HSE06 gives O6ScSn2Ta in Fm-3m, No. 225 (external pressure of 10 GPa) a calculated band gap of 2.71 eV.